At the r2SCAN level, Mn2FeCoHfZrSi4 (P2) shows a formation energy of -0.59 eV/atom.

At the MACE-MPA-0 (machine-learned potential) level, Ru2Rh (No. 139) shows a formation energy of 0.06 eV/atom.

According to r2SCAN, LaSc2In (No. 123) has a formation energy of -0.27 eV/atom.

At the HSE06 level, TiNiAl2 (No. 123) (remark: doubtful: it includes the strain energy of another functional's geometry) shows a formation energy of -0.61 eV/atom.

According to HSE06, C11b Ti2Pd has a formation energy of -0.52 eV/atom.

According to HSE06, LuCuOTe (P4/nmm) has a formation energy of -1.95 eV/atom.

According to r2SCAN, Mn3FeNi2Ge2 (No. 69) has a formation energy of -0.18 eV/atom.

At the PBEsol level, ordered PbS0.5Se0.5 (No. 115) shows a formation energy of -0.29 eV/atom.